| compound | symmetry | case | method | Néel temperature from energy mapping [K] | experimental value |
|---|---|---|---|---|---|
| ZnMnF4 | I41md | transition: Néel | r2SCAN+U fit to orders, Monte Carlo | 18 | Mn0.5Zn0.5F2 (alloy, P42/mnm): Néel temperature = 21 K (single crystal, neutron scattering) |